Relaxed structures from a DFT study of an N vacancy near the interface of Si3N4 on GaN(1-100)

They can include metastable forms and reference structures, such as a clean host or a free molecule. Learned potentials proposed many of the starting structures, and made any amorphous part.

A periodic cell (Ga80H18N149Si50, charge -2, net moment 1 μB), relaxed in r2SCAN:
297
Lattice="12.7344 0 0 0 10.3688 0 -0.7444 -0.0573 24.4299" pbc="T T T"
H 7.718 9.91 0
Ga 4.694 2.421 0.436
N 4.669 4.406 0.39
Ga 7.789 2.599 0.463
Ga 10.965 2.444 0.56
N 1.413 9.591 0.604
Ga 1.505 2.55 0.698
N 1.361 4.577 0.745
N 7.708 4.61 0.687
N 10.846 9.681 0.694
N 10.854 4.453 0.77
Ga 1.283 7.663 0.923
Ga 4.55 7.727 0.936
Ga 10.849 7.712 0.95
N 4.751 9.675 0.851
Ga 7.715 7.704 0.972
N 7.776 9.645 0.984
N 9.345 1.945 1.545
Ga 12.55 10.324 1.531
N 3.119 1.901 1.592
N 12.556 1.908 1.574
N 6.264 1.98 1.57
Ga 3.034 10.333 1.649
Ga 9.359 0.007 1.742
Ga 6.074 5.104 1.689
Ga 12.505 5.116 1.74
N 2.905 7.102 1.742
Ga 6.223 0.055 1.797
Ga 3.18 5.062 1.77
Ga 9.288 5.126 1.75
N 6.114 7.057 1.834
N 9.288 7.068 1.882
N 12.418 7.08 1.857
Ga 2.885 2.732 3.442
N 12.503 9.678 3.422
Ga 12.512 2.533 3.464
Ga 6.14 2.583 3.45
Ga 9.319 2.556 3.454
N 6.155 4.502 3.519
N 2.949 9.691 3.476
N 9.307 4.493 3.56
N 12.496 4.475 3.557
Ga 2.92 7.723 3.567
Ga 12.488 7.713 3.636
Ga 6.117 7.761 3.615
N 6.146 9.733 3.591
N 9.342 9.707 3.558
Ga 9.308 7.742 3.652
Ga 4.372 5.193 4.212
Ga 4.507 0.015 4.422
N 1.322 1.856 4.427
N 7.734 1.93 4.413
N 10.904 1.911 4.404
N 4.521 1.975 4.378
Ga 1.348 10.311 4.392
Ga 10.956 10.334 4.421
Ga 1.532 4.981 4.456
Ga 10.922 5.128 4.471
Ga 7.701 5.151 4.46
N 1.35 7.049 4.493
N 7.706 7.108 4.528
N 10.89 7.084 4.545
N 4.527 7.164 4.491
Ga 7.745 10.357 4.468
Ga 4.536 2.605 6.22
N 4.529 4.541 6.221
Ga 1.354 2.541 6.252
Ga 10.914 2.544 6.261
Ga 7.724 2.573 6.259
N 7.71 4.518 6.3
N 10.885 4.492 6.317
Ga 1.352 7.703 6.295
Ga 10.893 7.731 6.345
Ga 4.523 7.758 6.3
Ga 7.702 7.75 6.335
N 1.357 9.666 6.252
N 4.525 9.725 6.264
N 7.734 9.706 6.289
N 10.932 9.688 6.271
N 1.327 4.477 6.376
Ga 6.122 -0.001 7.15
N 2.959 1.927 7.191
N 9.318 1.92 7.202
N 12.5 1.897 7.216
N 6.127 1.951 7.198
Ga 2.959 5.14 7.18
Ga 9.29 5.14 7.224
Ga 12.485 5.126 7.224
Ga 6.095 5.162 7.177
N 2.944 7.1 7.229
N 6.11 7.12 7.244
N 12.487 7.082 7.236
Ga -0.209 10.317 7.187
Ga 2.933 10.345 7.169
Ga 9.335 10.337 7.168
N 9.287 7.094 7.253
Ga 2.967 2.588 9.018
Ga 6.14 2.602 9.042
Ga 9.325 2.554 9.045
N 6.127 4.543 9.049
Ga -0.257 7.722 9.043
Ga 2.938 7.753 9.033
N -0.199 9.676 9.039
N 2.946 9.71 9.017
N 6.136 9.73 8.972
N 9.329 9.682 8.989
Ga -0.214 2.534 9.053
N -0.243 4.482 9.075
N 2.977 4.533 9.063
N 9.275 4.501 9.076
Ga 9.269 7.728 9.073
Ga 6.116 7.772 9.059
Ga 4.552 0.037 9.861
Ga 7.737 -0.013 9.864
N 10.872 7.05 9.948
N 1.339 7.09 9.949
Ga 10.919 10.29 9.908
N 1.404 1.909 9.995
N 7.738 1.95 9.996
N 10.924 1.874 9.982
N 4.54 1.995 10.008
Ga 1.366 5.129 9.953
Ga 10.887 5.096 9.961
Ga 4.562 5.178 10.002
Ga 7.686 5.158 10.028
N 4.522 7.132 9.982
N 7.676 7.11 10.04
Ga 1.384 10.324 9.986
N 7.746 9.691 11.639
N 4.605 9.786 11.641
Ga 1.288 7.738 11.742
N 10.935 9.591 11.698
Ga 1.447 2.529 11.828
Ga 10.959 2.461 11.826
Ga 7.782 2.603 11.848
N 10.883 4.403 11.77
N 1.396 4.473 11.79
Ga 10.822 7.649 11.76
Ga 4.479 7.828 11.77
Ga 4.555 2.679 11.857
N 4.6 4.626 11.882
N 7.646 4.556 11.905
Ga 7.638 7.766 11.885
N 1.421 9.695 11.858
Ga 6.214 0.058 12.54
N 6.16 1.979 12.649
N -0.311 6.966 12.636
Ga 9.345 10.152 12.619
Ga -0.245 4.964 12.707
N 2.847 7.11 12.704
Ga -0.239 10.252 12.748
Ga 3.127 -0.028 12.76
N 9.367 1.74 12.795
N -0.107 1.856 12.753
Ga 9.316 4.966 12.789
Ga 2.934 5.173 12.758
N 9.26 6.951 12.77
N 5.99 7.38 12.933
N 3.025 1.934 12.977
Ga 6.111 5.305 13.032
H 6.15 2.159 13.655
N 3.834 9.18 14.147
H 11.969 9.902 14.143
Si 2.665 7.992 14.225
N 8.96 9.212 14.215
Si -0.3 7.424 14.301
N 9.292 3.891 14.376
N -0.313 4.047 14.353
N 3.158 4.356 14.415
Si 9.276 7.553 14.442
Si 5.447 8.565 14.351
N 6.364 9.983 14.371
Si 9.571 2.2 14.51
Si -0.111 2.386 14.459
Si 2.906 2.667 14.642
N 1.052 8.456 14.617
N 6.019 5.004 14.984
N 10.88 7.524 14.966
N 11.159 1.786 15.129
Si 7.868 10.052 15.189
N 1.397 2.149 15.395
N 0.286 6.29 15.421
Si 4.475 4.428 15.515
N 8.427 6.333 15.491
H 11.163 0.868 15.557
N 8.575 1.24 15.632
N 2.875 7.149 15.682
N 5.571 7.581 15.745
N 4.272 2.656 15.795
Si 9.184 4.692 15.859
Si -0.356 4.826 15.853
Si 6.764 6.317 16.024
H 10.934 7.308 15.955
Si 1.275 7.446 16.093
H 7.334 3.523 16.469
N 10.781 4.86 16.516
N 7.68 9.055 16.551
Si 4.192 7.118 16.685
H 6.704 8.815 16.697
N 2.231 0.111 16.889
N 8.262 3.57 16.89
N 4.264 5.374 16.978
Si 1.621 1.758 17.142
H 1.596 4.862 17.107
N 0.653 4.504 17.234
Si 8.66 1.892 17.306
Si 4.43 2.243 17.46
N 0.802 8.019 17.57
H 9.908 9.766 17.562
N 6.625 6.257 17.873
Si 8.537 9.467 17.949
Si 1.047 9.721 17.853
N 12.053 9.949 17.942
N 4.794 0.599 18.006
N 2.857 2.521 18.137
Si 10.866 5.351 18.126
N 3.844 8.102 18.069
Si 3.438 9.847 18.094
N 5.638 3.29 18.211
Si 5.387 5.092 18.231
N 7.751 0.671 18.307
N 0.245 2.005 18.275
N 10.114 2.12 18.28
N 10.91 7.044 18.303
Si 12.094 8.212 18.479
Si 11.512 1.047 18.72
Si 0.385 3.709 18.735
H 2.35 6.197 18.866
Si 6.214 0.275 19.02
N 9.343 5.137 18.982
N 8.47 8.076 18.96
N 11.59 4.236 19.236
N 2.099 9.855 19.233
Si 6.866 7.503 19.275
Si 9.985 3.524 19.424
Si 9.547 6.845 19.406
Si 3.432 7.01 19.415
N 6.045 9.002 19.386
N 4.792 5.871 19.683
Si 5.831 2.771 19.888
Si 2.777 2.893 19.866
N 1.584 4.176 19.916
H 7.564 4.339 19.863
N -0.125 8.362 20.082
H 5.375 8.937 20.15
N 11.055 0.443 20.364
N 6.017 1.169 20.493
N 4.346 3.278 20.468
N 7.02 3.809 20.546
Si 1.506 8.943 20.53
N 2.845 7.846 20.814
N 9.491 2.831 20.939
N 2.165 1.826 21.031
H 12.087 3.399 21.01
N 10.015 6.896 21.012
N 6.914 7.225 20.996
Si 4.79 4.81 21.08
H 10.728 6.19 21.218
Si 11.888 9.496 21.178
H 6.836 6.27 21.305
H 2.871 1.242 21.465
N -0.595 2.52 21.508
Si 1.758 4.988 21.483
Si 10.654 1.707 21.563
N 3.37 5.21 21.847
N 0.707 9.794 21.806
Si 8.053 3.232 21.878
Si 0.981 2.327 22.168
Si 5.898 1.003 22.295
N 1.189 6.4 22.376
Si 9.803 7.819 22.402
Si 6.962 8.265 22.446
H 11.596 3.894 22.527
Si 2.64 7.461 22.518
N 11.003 9.049 22.546
N 5.64 4.901 22.6
N 8.537 9.032 22.628
N 1.225 3.925 22.672
N 5.759 9.578 22.658
N 7.129 2.104 22.891
N 8.484 4.598 22.852
N 11.488 4.845 22.885
N 2.691 9.184 23.106
N 10.166 1.317 23.194
N 4.437 1.24 23.278
Si 4.126 5.291 23.388
Si 9.854 10.019 23.395
Si 1.214 10.084 23.397
Si 0.371 5.204 23.491
Si 7.027 5.334 23.514
Si 4.196 9.91 23.536
N 1.014 1.393 23.572
Si 9.983 5.146 23.603
N 6.924 7.031 23.646
N 9.906 6.812 23.742
N 3.791 6.926 23.659
H -0.012 6.764 24.111

A periodic cell (Ga80H18N149Si50, charge -2, net moment 1 μB), relaxed in r2SCAN:
297
Lattice="12.7344 0 0 0 10.3688 0 -0.7444 -0.0573 24.4299" pbc="T T T"
H 7.711 9.89 0.002
Ga 4.694 2.43 0.449
Ga 10.951 2.446 0.543
Ga 7.779 2.58 0.464
N 4.628 4.391 0.469
N 1.172 4.56 0.648
N 1.42 9.595 0.619
Ga 1.495 2.547 0.684
N 10.789 4.454 0.734
N 7.679 4.589 0.687
N 10.839 9.689 0.69
Ga 1.266 7.673 0.932
Ga 4.519 7.679 0.949
Ga 10.816 7.723 0.939
N 4.744 9.637 0.855
Ga 7.683 7.684 0.975
N 7.772 9.624 0.984
N 9.347 1.94 1.544
Ga 12.547 10.347 1.521
N 3.129 1.899 1.586
N 6.27 1.944 1.584
N 12.548 1.924 1.557
Ga 9.35 0.004 1.74
Ga 6.037 5.064 1.68
Ga 9.243 5.121 1.742
Ga 12.384 5.139 1.712
Ga 3.052 10.331 1.655
Ga 6.216 0.015 1.805
N 6.088 7.012 1.836
N 2.886 7.076 1.79
N 9.264 7.063 1.88
N 12.386 7.113 1.862
Ga 2.57 5.093 2.011
Ga 12.55 2.572 3.439
Ga 3.21 2.769 3.407
N 12.534 9.763 3.423
Ga 6.211 2.548 3.462
Ga 9.356 2.555 3.451
N 6.152 4.479 3.518
N 12.38 4.497 3.524
N 2.993 9.692 3.485
N 9.279 4.488 3.552
Ga 2.911 7.729 3.603
Ga 6.091 7.676 3.625
Ga 9.289 7.745 3.649
Ga 12.451 7.805 3.628
N 6.18 9.649 3.589
N 9.363 9.707 3.556
N 1.476 2.012 4.324
Ga 1.389 5.235 4.255
Ga 1.415 0.042 4.36
Ga 10.968 -0.007 4.421
N 4.678 1.851 4.448
N 7.795 1.907 4.423
N 10.954 1.931 4.402
Ga 4.402 4.949 4.416
Ga 4.574 10.312 4.446
Ga 7.691 5.138 4.463
Ga 10.868 5.154 4.469
N 4.492 7.021 4.496
N 7.701 7.087 4.539
N 10.876 7.113 4.543
N 1.29 7.213 4.523
Ga 7.76 10.33 4.467
Ga 1.417 2.606 6.183
N 1.374 4.55 6.21
N 1.383 9.753 6.23
Ga 4.598 2.554 6.258
Ga 7.759 2.556 6.268
Ga 10.946 2.571 6.252
N 7.732 4.503 6.308
N 10.903 4.518 6.312
Ga 4.533 7.706 6.298
Ga 7.716 7.741 6.34
Ga 1.351 7.787 6.316
Ga 10.903 7.752 6.345
N 4.55 9.67 6.286
N 7.762 9.694 6.294
N 10.959 9.711 6.27
N 4.584 4.493 6.354
Ga -0.183 -0.003 7.177
Ga 2.962 -0.01 7.167
N -0.177 1.947 7.174
N 2.983 1.941 7.182
N 6.181 1.921 7.232
N 9.361 1.926 7.204
Ga 9.312 5.145 7.229
Ga -0.2 5.152 7.164
Ga 2.958 5.154 7.167
Ga 6.149 5.151 7.235
N 2.936 7.113 7.229
N 12.5 7.11 7.234
Ga 6.151 10.339 7.16
Ga 9.36 10.343 7.169
N 6.129 7.105 7.256
N 9.304 7.099 7.257
Ga -0.179 2.553 9.027
Ga 2.989 2.596 9.012
Ga 9.352 2.559 9.046
N -0.207 4.502 9.027
Ga -0.243 7.739 9.041
Ga 2.955 7.761 9.034
N -0.177 9.697 9.025
N 2.965 9.718 9.014
N 6.158 9.723 8.986
N 9.351 9.687 8.99
Ga 6.173 2.594 9.063
N 2.98 4.542 9.051
N 6.161 4.535 9.09
N 9.297 4.506 9.079
Ga 9.286 7.733 9.076
Ga 6.133 7.769 9.069
Ga 4.57 0.038 9.864
Ga 7.761 -0.013 9.87
Ga 1.38 5.143 9.949
Ga 10.92 5.104 9.94
N 1.352 7.104 9.949
N 10.892 7.057 9.947
Ga 10.943 10.301 9.903
N 1.425 1.919 9.987
N 7.772 1.948 10.008
N 10.96 1.886 9.967
N 4.558 1.997 10.009
Ga 4.575 5.177 10.002
N 4.534 7.13 9.985
N 7.696 7.112 10.047
Ga 1.403 10.335 9.982
Ga 7.716 5.161 10.051
N 7.763 9.692 11.645
N 4.618 9.787 11.643
Ga 1.299 7.745 11.744
N 10.952 9.596 11.692
Ga 1.462 2.535 11.822
Ga 10.981 2.467 11.816
N 10.905 4.409 11.754
N 1.407 4.48 11.784
Ga 10.835 7.654 11.759
Ga 4.491 7.827 11.774
Ga 7.803 2.605 11.858
Ga 4.569 2.681 11.86
N 4.61 4.628 11.884
N 7.665 4.557 11.919
Ga 7.652 7.768 11.892
N 1.436 9.702 11.855
Ga 6.228 0.059 12.541
N -0.3 6.97 12.636
Ga 9.364 10.154 12.62
N -0.091 1.861 12.748
N 6.176 1.98 12.65
Ga -0.231 4.969 12.704
N 2.857 7.113 12.706
Ga -0.224 10.257 12.745
Ga 3.14 -0.025 12.76
N 9.39 1.743 12.792
Ga 9.34 4.968 12.788
Ga 2.945 5.176 12.759
N 9.275 6.953 12.773
N 6.002 7.38 12.938
N 3.037 1.937 12.975
Ga 6.123 5.306 13.039
H 6.164 2.159 13.656
N 3.842 9.183 14.15
H 11.982 9.907 14.139
Si 2.672 7.995 14.228
N 8.973 9.214 14.215
N -0.31 4.048 14.348
Si -0.294 7.426 14.301
N 9.304 3.891 14.373
N 3.163 4.357 14.415
Si 9.283 7.555 14.447
Si 5.454 8.566 14.356
N 6.373 9.982 14.372
Si 9.586 2.201 14.509
Si -0.1 2.388 14.454
Si 2.912 2.668 14.642
N 1.058 8.458 14.618
N 6.021 5.004 14.99
N 10.887 7.525 14.97
N 11.172 1.786 15.127
Si 7.878 10.054 15.187
N 1.404 2.147 15.391
N 0.293 6.289 15.418
Si 4.476 4.428 15.521
N 8.427 6.334 15.496
H 11.177 0.87 15.56
N 8.583 1.243 15.628
N 2.88 7.153 15.685
N 4.273 2.656 15.798
Si -0.357 4.826 15.849
N 5.574 7.582 15.753
Si 9.182 4.692 15.857
Si 6.763 6.316 16.035
H 10.943 7.308 15.959
Si 1.278 7.446 16.094
H 7.328 3.526 16.459
N 10.78 4.86 16.512
N 7.687 9.056 16.547
Si 4.194 7.119 16.692
H 6.711 8.819 16.691
N 2.225 0.105 16.892
N 8.254 3.571 16.884
N 4.261 5.375 16.982
Si 1.616 1.753 17.139
H 1.591 4.854 17.106
N 0.649 4.496 17.227
Si 8.653 1.893 17.303
Si 4.423 2.24 17.464
N 0.796 8.017 17.569
H 9.905 9.773 17.569
N 6.61 6.257 17.891
Si 1.04 9.718 17.856
N 12.046 9.945 17.936
N 4.787 0.595 18.008
Si 8.533 9.471 17.95
N 2.848 2.514 18.136
Si 10.86 5.349 18.123
N 3.84 8.1 18.076
Si 3.431 9.843 18.099
N 5.624 3.289 18.221
Si 5.368 5.089 18.248
N 7.741 0.673 18.304
N 0.235 1.999 18.268
N 10.106 2.12 18.276
N 10.903 7.043 18.298
Si 12.086 8.21 18.475
Si 11.501 1.041 18.715
Si 0.373 3.702 18.726
H 2.325 6.205 18.851
Si 6.207 0.276 19.024
N 9.335 5.137 18.976
N 8.464 8.079 18.957
N 11.58 4.232 19.231
N 2.091 9.848 19.238
Si 6.863 7.507 19.278
Si 9.973 3.524 19.421
Si 9.54 6.845 19.398
Si 3.41 7.003 19.415
N 6.042 9.003 19.395
N 4.75 5.853 19.698
Si 5.808 2.769 19.898
Si 2.762 2.886 19.866
N 1.573 4.17 19.902
H 7.541 4.334 19.868
N -0.137 8.36 20.079
H 5.362 8.935 20.15
N 11.029 0.427 20.353
N 6.003 1.167 20.498
N 4.324 3.27 20.479
Si 1.492 8.936 20.533
N 6.995 3.808 20.552
N 2.822 7.829 20.817
N 9.467 2.828 20.933
N 2.146 1.819 21.029
H 12.07 3.381 20.997
N 9.992 6.896 21.007
N 6.893 7.213 20.994
Si 4.747 4.805 21.108
H 10.683 6.171 21.23
Si 11.871 9.491 21.174
H 6.915 6.249 21.287
H 2.855 1.244 21.47
Si 10.626 1.694 21.549
N -0.619 2.495 21.482
Si 1.722 4.978 21.469
N 0.689 9.788 21.809
Si 8.027 3.225 21.873
N 3.323 5.181 21.88
Si 0.95 2.312 22.156
Si 5.881 0.991 22.3
N 1.133 6.393 22.344
Si 9.782 7.823 22.394
Si 6.939 8.252 22.448
H 11.509 3.905 22.46
Si 2.607 7.435 22.518
N 10.982 9.049 22.54
N 1.159 3.918 22.643
N 5.583 4.871 22.632
N 8.514 9.029 22.63
N 5.74 9.563 22.655
N 8.431 4.605 22.833
N 11.403 4.861 22.8
N 7.117 2.09 22.893
N 2.677 9.17 23.104
N 10.146 1.315 23.185
N 4.427 1.225 23.293
Si 0.283 5.196 23.426
Si 4.063 5.247 23.444
Si 9.835 10.018 23.391
Si 1.209 10.077 23.398
Si 6.975 5.319 23.517
Si 4.183 9.892 23.541
N 1.005 1.386 23.567
Si 9.924 5.153 23.573
N 6.893 7.019 23.647
N 9.88 6.817 23.735
N 3.735 6.893 23.674
H -0.006 6.806 24.098

A periodic cell (Ga80H18N149Si50, charge -1), relaxed in r2SCAN:
297
Lattice="12.7344 0 0 0 10.3688 0 -0.7444 -0.0573 24.4299" pbc="T T T"
H 7.714 9.92 0.001
N 4.654 4.453 0.431
Ga 10.961 2.444 0.549
Ga 4.693 2.454 0.457
Ga 7.797 2.602 0.453
N 1.423 9.624 0.621
Ga 1.504 2.571 0.715
N 7.727 4.615 0.677
N 10.848 9.685 0.699
N 10.86 4.454 0.766
N 1.404 4.601 0.788
Ga 1.279 7.697 0.916
Ga 10.85 7.717 0.946
Ga 4.567 7.781 0.924
N 4.733 9.729 0.864
Ga 7.728 7.715 0.967
N 7.773 9.655 0.985
N 9.345 1.947 1.545
Ga 12.545 10.327 1.534
N 12.553 1.911 1.573
N 6.264 1.995 1.571
Ga 3.026 0.02 1.679
Ga 9.359 0.009 1.742
N 3.099 1.998 1.684
Ga 6.121 5.125 1.665
Ga 9.3 5.127 1.747
Ga 12.497 5.121 1.726
Ga 3.196 5.186 1.732
N 2.917 7.159 1.721
Ga 6.226 0.069 1.801
N 6.117 7.074 1.827
N 12.425 7.079 1.85
N 9.293 7.068 1.881
Ga 6.15 2.573 3.448
N 12.502 9.655 3.425
Ga 9.312 2.547 3.451
Ga 12.477 2.504 3.459
N 12.447 4.448 3.533
N 6.204 4.493 3.483
N 2.945 9.697 3.488
Ga 2.856 2.697 3.57
N 9.306 4.484 3.553
Ga 2.924 7.732 3.557
Ga 12.496 7.686 3.633
Ga 6.123 7.762 3.61
N 6.144 9.729 3.591
N 9.338 9.699 3.556
Ga 9.311 7.739 3.651
Ga 4.478 5.18 4.129
Ga 4.512 0.005 4.432
N 1.285 1.829 4.443
N 7.731 1.92 4.412
N 10.889 1.89 4.407
N 4.528 1.965 4.388
Ga 1.426 4.901 4.414
Ga 1.334 10.287 4.403
Ga 10.95 10.312 4.427
Ga 7.721 5.149 4.46
Ga 10.9 5.118 4.476
N 1.378 6.973 4.469
N 4.519 7.13 4.472
N 7.706 7.104 4.525
N 10.895 7.072 4.542
Ga 7.746 10.347 4.472
N 4.505 4.541 6.14
Ga 4.534 2.595 6.226
N 1.351 9.632 6.246
Ga 1.336 2.517 6.273
Ga 10.905 2.526 6.266
Ga 7.72 2.56 6.262
N 1.322 4.462 6.335
N 7.702 4.506 6.29
N 10.878 4.475 6.313
Ga 1.353 7.666 6.283
Ga 4.519 7.737 6.292
Ga 7.701 7.741 6.336
Ga 10.889 7.716 6.347
N 4.521 9.703 6.258
N 7.729 9.695 6.288
N 10.926 9.671 6.272
Ga 6.118 -0.014 7.151
N 2.953 1.91 7.184
N 6.118 1.943 7.194
N 9.31 1.907 7.201
N 12.49 1.876 7.22
Ga 2.953 5.127 7.161
Ga 9.282 5.126 7.228
Ga 12.479 5.11 7.217
Ga 6.08 5.153 7.152
N 2.943 7.082 7.218
N 6.103 7.106 7.231
N 9.284 7.08 7.249
N 12.487 7.063 7.225
Ga -0.214 10.293 7.192
Ga 2.928 10.322 7.167
Ga 9.331 10.324 7.173
Ga 9.32 2.541 9.049
Ga 2.962 2.571 9.02
Ga 6.135 2.59 9.044
N 2.972 4.518 9.035
N 6.113 4.533 9.021
Ga -0.258 7.707 9.04
Ga 2.934 7.739 9.029
N -0.203 9.66 9.037
N 2.941 9.696 9.009
N 6.131 9.718 8.966
N 9.325 9.669 8.988
Ga -0.221 2.517 9.06
N -0.243 4.467 9.06
N 9.269 4.488 9.072
Ga 9.266 7.715 9.074
Ga 6.11 7.759 9.055
Ga 4.547 0.025 9.859
Ga 1.365 5.116 9.947
N 10.871 7.037 9.941
N 1.338 7.076 9.942
Ga 7.733 10.344 9.864
Ga 10.915 10.277 9.911
N 1.4 1.896 9.992
N 7.731 1.939 9.993
N 10.918 1.861 9.982
N 4.535 1.984 10.003
Ga 7.676 5.147 10.019
Ga 10.884 5.084 9.957
Ga 4.555 5.167 9.993
N 4.516 7.12 9.974
N 7.67 7.098 10.031
Ga 1.38 10.31 9.987
N 7.744 9.681 11.636
N 4.601 9.776 11.636
Ga 1.285 7.727 11.74
N 10.933 9.58 11.697
Ga 1.445 2.519 11.83
Ga 10.956 2.452 11.829
Ga 7.779 2.595 11.85
N 10.883 4.394 11.763
N 1.395 4.463 11.78
Ga 10.82 7.639 11.758
Ga 4.475 7.818 11.768
Ga 4.55 2.67 11.858
N 7.64 4.547 11.894
N 4.596 4.617 11.87
Ga 7.634 7.756 11.882
N 1.417 9.686 11.854
Ga 6.211 0.049 12.537
N 6.156 1.97 12.645
N -0.311 6.956 12.631
Ga 9.342 10.144 12.62
Ga -0.247 4.956 12.704
N 2.844 7.101 12.7
N 9.363 1.734 12.793
N -0.109 1.85 12.754
Ga 9.312 4.959 12.783
Ga 2.932 5.166 12.753
N 9.256 6.943 12.763
Ga -0.242 10.243 12.752
Ga 3.124 10.333 12.758
N 5.987 7.372 12.927
N 3.022 1.927 12.976
Ga 6.107 5.299 13.03
H 6.145 2.148 13.651
N 3.832 9.173 14.141
H 11.957 9.898 14.143
Si 2.662 7.986 14.222
N 8.955 9.206 14.214
Si -0.301 7.419 14.297
Si 5.445 8.561 14.349
N 9.292 3.889 14.372
N -0.311 4.047 14.353
N 3.16 4.352 14.409
Si 9.273 7.548 14.438
N 6.361 9.979 14.367
Si 9.568 2.197 14.51
Si -0.112 2.385 14.46
Si 2.905 2.665 14.644
N 1.05 8.456 14.61
N 6.017 5.003 14.982
N 10.878 7.516 14.957
N 11.157 1.786 15.129
Si 7.864 10.05 15.187
N 1.396 2.151 15.398
N 0.286 6.292 15.424
Si 4.473 4.429 15.515
N 8.427 6.331 15.49
H 11.161 0.866 15.555
N 8.572 1.239 15.631
N 2.872 7.152 15.684
N 5.569 7.58 15.743
N 4.269 2.659 15.8
Si 9.185 4.692 15.857
Si -0.354 4.827 15.854
H 10.932 7.306 15.948
Si 6.764 6.318 16.023
Si 1.271 7.453 16.093
H 7.335 3.524 16.462
N 10.783 4.86 16.518
N 7.674 9.057 16.552
Si 4.191 7.122 16.684
H 6.697 8.821 16.699
N 2.233 0.119 16.892
N 8.261 3.571 16.887
N 4.263 5.378 16.979
Si 1.623 1.766 17.145
H 1.596 4.875 17.111
N 0.656 4.512 17.238
Si 8.659 1.894 17.304
Si 4.43 2.249 17.465
N 0.804 8.028 17.573
H 9.907 9.768 17.558
N 6.624 6.263 17.876
Si 8.535 9.47 17.946
Si 1.047 9.73 17.854
N 12.053 9.956 17.948
N 4.795 0.607 18.014
N 2.857 2.53 18.145
Si 10.871 5.353 18.128
N 3.845 8.109 18.07
Si 3.439 9.854 18.095
N 5.636 3.298 18.218
Si 5.385 5.099 18.232
N 7.752 0.675 18.31
N 0.247 2.014 18.279
N 10.113 2.125 18.28
N 10.918 7.047 18.311
Si 12.097 8.22 18.485
Si 11.513 1.057 18.718
Si 0.388 3.717 18.737
H 2.344 6.21 18.879
Si 6.216 0.282 19.024
N 9.345 5.141 18.982
N 8.47 8.08 18.959
N 11.592 4.237 19.245
N 2.099 9.867 19.236
Si 6.865 7.511 19.273
Si 9.985 3.528 19.421
Si 9.548 6.849 19.401
Si 3.434 7.021 19.416
N 6.047 9.01 19.394
N 4.79 5.879 19.687
Si 5.829 2.782 19.892
Si 2.78 2.903 19.871
N 1.583 4.184 19.931
H 7.562 4.348 19.864
N -0.122 8.378 20.091
H 5.356 8.94 20.139
N 11.068 0.467 20.372
N 6.019 1.182 20.5
N 4.346 3.289 20.481
Si 1.507 8.959 20.533
N 7.018 3.824 20.553
N 2.849 7.864 20.817
N 9.498 2.839 20.944
N 2.164 1.836 21.037
H -0.624 3.378 21.005
N 10.009 6.902 21.012
N 6.906 7.237 20.999
Si 4.799 4.822 21.086
H 10.735 6.208 21.21
Si 11.892 9.514 21.183
H 6.907 6.276 21.301
H 2.862 1.229 21.449
Si 1.769 5.001 21.489
Si 10.662 1.72 21.574
N -0.587 2.537 21.569
N 0.71 9.812 21.819
Si 8.061 3.242 21.874
N 3.38 5.235 21.856
Si 1.004 2.343 22.192
Si 5.9 1.025 22.297
N 1.202 6.415 22.387
Si 9.802 7.83 22.399
Si 6.956 8.28 22.444
H 11.632 3.904 22.544
Si 2.654 7.478 22.515
N 11.001 9.059 22.547
N 5.64 4.897 22.621
N 8.535 9.042 22.635
N 1.256 3.942 22.697
N 5.756 9.601 22.672
N 8.496 4.61 22.846
N 7.138 2.116 22.895
N 11.517 4.852 22.919
N 2.699 9.2 23.116
N 10.168 1.324 23.205
N 4.44 1.275 23.294
Si 4.133 5.316 23.396
Si 9.852 10.025 23.395
Si 1.228 10.101 23.405
Si 0.398 5.223 23.502
Si 7.039 5.345 23.507
Si 4.195 9.946 23.54
N 1.071 1.414 23.603
Si 9.995 5.157 23.598
N 6.928 7.042 23.645
N 9.91 6.821 23.74
N 3.805 6.951 23.663
H 0.004 6.793 24.108
